Computed values

Calculations on the reaction Ru(tmm)(CO)3 → Ru(tmm)(CO)2* + CO (Ru(tmm)(CO)3 = tricarbonyl(trimethylenemethane)ruthenium) at a full inhibitor layer of (dimethylamino)dimethyl(octyl)silane (bound by SiMe2(nOct)(NMe2) + H* → SiC10H23* + C2H7N; 0.7 per nm²) on methylated amorphous SiO2 (a model of SiOCH), with 2.8 Si-CH3 and 1.4 OH per nm² (1.45 nm² cell, gas at 10 Pa) with transition-state theory on HSE06-D3(BJ)//r2SCAN+rVV10 (remark: not checked against measurements; one patch of a glass that a learned potential made; the slab may have a lower form; with estimated vibrations) yield an Arrhenius parameter E$_a$ for the rate constant from the adsorbed state at 250 °C of 1.97 eV, a log10 of the surface reaction rate constant relative to the adsorbed state, k in s⁻¹, T = 250 °C of -5.9, a log10 k$_r$ (reverse reaction, k$_r$ in s⁻¹) at 250 °C of 9.4, a k$_B$ T² d ln k$_{des}$/dT for the gaseous product at 250 °C of 0.20 eV, a 250 °C desorption rate constant of the gaseous product, as log10(k/s⁻¹) of 12.1 and a log10 of the fraction of impinging molecules that react at 250 °C of -19.0.